Calculated properties

| formula | theory | result |
|---|---|---|
| I$\bar{4}$ Cu$_2$ZnSnS$_4$(001)/P4$_2$/nmc HfO$_2$(001), coincidence cell 2 | r2SCAN+rVV10 with HSE06 band edges | valence band offset ΔE$_v$ (positive if lower in HfO$_2$) 3.58 eV; conduction band offset ΔE$_c$ (positive if lower in HfO$_2$) -1.39 eV |
| Pn$\bar{3}$m Cu$_2$O(110)/F$\bar{4}$3m NbRuSb(110) | r2SCAN+rVV10 with HSE06 band edges | valence band offset ΔE$_v$ (positive if lower in NbRuSb) -1.02 eV; conduction band offset ΔE$_c$ (positive if lower in NbRuSb) -0.0620 eV |